DFT results

Crystal & Space group & Theory & Atomic volume [Å³/atom] \\
\hline
Ru3Al2 & P-6m2 & PET-OMat-S (machine-learned potential) & 15.7 \\
CuAuO & Cmme, No. 67 & PET-OMat-S (machine-learned potential) & 15.5 \\